Computed values

| formula | space group | system | functional | result | observed |
|---|---|---|---|---|---|
| Al1 H5 Sr1 | Pnma, No. 62 | - | DFT-r2SCAN | enthalpy of formation -0.36 eV atom⁻¹ | - |
| Pd5Sn2 | P4/mmm | - | DFT-r2SCAN | magnetization M 0.00 Bohr magnetons per atom | - |
| KSrBiHfO6 | F-43m | - | DFT-r2SCAN | magnetization M 0.00 Bohr magnetons per atom | - |
| Cu1 Ga1 Se2 | Pna2₁, No. 33 | - | r2SCAN+rVV10 | ρ 5.61 g cm⁻³; formation energy with respect to competing phases 8 meV/atom; energy of cohesion 3.69 eV atom⁻¹ | Cu1 Ga1 Se2 (I-42d): cohesive energy = 3.456 eV per atom (heat of atomization); Cu1 Ga1 Se2 (chalcopyrite, I-42d): density = 5.56 g/cm³ |
| Mn1 Ni4 Zn3 | R-3m, No. 166 | (01-18) face | DFT-r2SCAN | E_ad of H using r²SCAN -0.80 eV; CO adsorption energy (r2SCAN) -1.97 eV; r2SCAN adsorption energy of H relative to that of CO 1.17 eV | - |
| Pd1 Te4 | Pmna, No. 53 | - | r2SCAN+rVV10 | volume 28.1 Å^3/atom | - |
| HfSnO3 | R-3 | - | r2SCAN+rVV10 | ρ 6.74 g cm⁻³; formation energy with respect to competing phases 149 meV/atom; energy of cohesion 6.50 eV atom⁻¹ | - |
| Heusler Ni2MnSb | Fm-3m | - | DFT-r2SCAN | enthalpy of formation -0.19 eV atom⁻¹ | - |